crystal & case & theory & remark & energy relative to the starting structure at path length s = 0.32 Å [meV per 5-atom cell] & energy relative to the starting structure at path length s = 0.65 Å [meV per 5-atom cell] & energy relative to the starting structure at path length s = 0.98 Å [meV per 5-atom cell] & energy relative to the starting structure at path length s = 1.31 Å [meV per 5-atom cell] & energy relative to the starting structure at path length s = 1.64 Å [meV per 5-atom cell] & energy relative to the starting structure at path length s = 1.95 Å [meV per 5-atom cell] \\
\hline
α-In$_2$Se$_3$-type monolayer of GaInS$_3$ (S-Ga-S-In-S from the bottom) & uniform switching at fixed lattice from fourfold-below, sixfold-above, s = path length summed over all atoms, polar form having its fourfold metal below & r2SCAN+rVV10 & not checked against measurements & 12.8 & 46.0 & 93.6 & 152.1 & 220.5 & 295.5 \\